DFT results

We ran RPBE//rev-vdW-DF2 on ScCp2 adsorbed on Sc/Si-terminated ScSi(010) (axes c < a < b) (remark: the same calculation in rev-vdW-DF2 missed its lab check) and found that its energy of formation from Sc(s), CH4(g) and H2(g) is 10.58 eV.
We ran ωB97X-D3(BJ) on the transition state for the gas-phase ligand-exchange reaction SiH2I2 + AlI3 → SiHI3 + AlHI2 (singlet PES) and found that its forming Al–H bond length is 1.62 Å and its Mayer's bond order for the nascent aluminum-hydrogen bond is 0.60.
When a Cl atom (in Cl4Ta; bonded to Ta, and to Rh of the surface; one of 3 alike) of the adsorbed product of the step TaCl5 → TaCl4* + Cl* on bare Rh(111) (coverage 1.01 per nm²) is calculated with r2SCAN on r2SCAN+rVV10 geometries (remark: the product may have lower forms), the Bader charge on Cl in the ground state is -0.52 e, the Bader charge of Cl with the core hole (hole charge included) is -0.02 e, the increase in the adsorbate's Bader electron population with the core hole (an overestimate of the charge transfer) is 0.68 and the range of initial-state Cl 2p3/2 core-level shifts among like atoms (max − min) is 0.14 eV.
We ran harmonic transition-state theory on RPBE//rev-vdW-DF2 on the Ir(CH2CHCH2)2* + O* → Ir(CH2CHCH2)* + CH2CH(CH2)O* step on the (100) surface of Ir (remark: only an estimate, as no saddle converged) and found that its common logarithm of the rate constant of the forward reaction in s⁻¹ per site, at 200 °C and unit coverages is -14.9, its common logarithm of the rate constant of the forward reaction in s⁻¹ per site, at 300 °C and unit coverages is -9.8, its common logarithm of the rate constant of the forward reaction in s⁻¹ per site, at 400 °C and unit coverages is -6.2 and its log10 of the reverse rate coefficient in s⁻¹ per surface site at 300 °C, for unit coverages of the reacting species is -7.7.
We ran DD-r2SCAN on B on Ga's site next to Cd on Ga's site in wurtzite GaN (space group P63mc) (in its lowest form at each charge) (remark: not checked against measurements) and found that its lowest principal value of the force dipole tensor at defect charge q = -1, Fermi level at the top of the valence band (positive when it dilates the crystal) is -8.5 eV, its elastic dipole tensor, middle principal component, q = -1, EF at VBM, positive if the defect expands the lattice is -4.8 eV and its largest eigenvalue of the defect force-dipole tensor at charge -1, with the Fermi level at the valence band edge (positive when the defect expands the lattice) is -4.6 eV.
We ran r²SCAN on an O atom (neighbours Ga at 1.87 Å (which has 4 O), Zn at 1.95 Å (4 O), In at 2.07 Å (4 O); 3.2 Å from the defect) at an O vacancy (charge +2; the missing O was bonded to 1 In and 2 Ga; nearest metals In at 1.9 Å, Ga at 2.2 Å, Ga at 2.7 Å, Ga at 3.4 Å and Ga at 3.5 Å) in amorphous In-Ga-Zn oxide (In:Ga:Zn = 3:2:1) (remark: not checked against measurements; a learned potential made the glass; includes a lasting rearrangement of the glass; without the cell's charged background, about 0.2 eV higher per unit of positive charge; with the core hole its sign may differ) and found that its initial-state oxygen 1s core-electron binding energy minus its mean value in the film without defects is 0.57 eV and its defect-induced initial-state shift in the O 1s binding energy of the same atom is 0.71 eV.
We ran RPBE on Ir-segregated Cu(111)/Ru(0001) coincidence interface (A = 0.72 nm² per solute, coincidence lattice of 13:12 surface meshes, azimuthal rotation 16.1°, Ru strained by -2.7% and -2.7%) (remark: the same calculation in r2SCAN missed its lab check; an idealized interface, with no sites tried inside the Ru; the conductor would break within itself first) and found that its Rice-Wang ΔW_sep per solute, solute retained on the cleaved Cu surface (< 0 embrittling) is 0.41 eV.
When the reaction Ru(Me-amd)2(CO)2* → Ru(Me-amd)2(CO)* + CO* on Ru/Si-terminated CsCl-type RuSi(110) (Me-amd: N,N'-dimethylacetamidinate) is calculated with harmonic transition-state theory on RPBE//rev-vdW-DF2 (remark: the barrier may be too low, as DFT didn't follow the whole path; the reactant is unbound in this method, so this means little), the log10 k_fwd (s⁻¹) at 200 °C is 11.8, the log10 k_fwd (s⁻¹) at 300 °C is 12.0 and the log10 k_fwd (s⁻¹) at 400 °C is 12.0.
When a free-standing (011) slab of polar orthorhombic (Pca21) Hf0.5Zr0.5O2 with 8 cation layers (polar axis: c, ordering: alternate Hf/Zr planes, surface substitution: O → NH, count on each face: 1 per 37 Å² cell) is calculated with LDA on r2SCAN+rVV10 geometries (remark: not checked against measurements; it may have no barrier to the lower form; sensitive to the arrangement of H; only metastable), the ΔE_vac (P+ surface minus P− surface) is -1.04 eV.
We ran r²SCAN on cleavage along a (100) plane doped with Y at Cu sites in Cu (space group No. 225) (Γ_Y = 3.92 nm⁻² (1 per 4 primitive 2D cells), cell charge q = 0, cleaved between atomic planes spaced by 1.79 Å) (remark: this method missed its lab check) and found that its change in relaxed work of separation per Y atom (bulk-to-surface segregation energy, negative if embrittling) is -2.05 eV and its relative change in relaxed W_sep vs. the pure crystal is -36.9 %.
We ran ωB97M-V/SMD//B3LYP-D4 with 12 explicit outer waters on aqueous [Mg(C2O4)(OH)(H2O)3]⁻ (octahedral, singlet, ligand bound by 2 carboxyl O; ligand, in any protonation state: oxalate) and found that its net IAO charge on the outer-sphere waters is -0.30 e.
When interstitially incorporated Ti in amorphous Si2N2O (ensemble mean over amorphous models, lowest-energy site in each) is calculated with HSE06 on r2SCAN geometries (remark: not checked against measurements; a learned potential made the glass; the guest binds to a flaw of the glass in some cells), the charge-state transition level (3+/2+) referenced to the VBM is 0.23 eV, the charge-state transition level (2+/+) referenced to the VBM is 1.35 eV and the charge-state transition level (+/0) referenced to the VBM is 2.91 eV.